Formula	Symmetry	Theory	Softest optical mode frequency at q = 0 (negative if unstable) [cm^-1]
LiBe2SnGe	P4/nmm	PET-OMAD-S (machine-learned potential)	59.30
B₆N₅P	P6̄m2, no. 187	GFN1-xTB (tight binding)	-878.0